Crystal; Symmetry; Theory; E_form [eV per atom]
IrFeLaSi2; C2, no. 5; PET-OMat-S (machine-learned potential); -0.8
Sn4C2AsSe; P-6m2, no. 187; r2SCAN; 0.6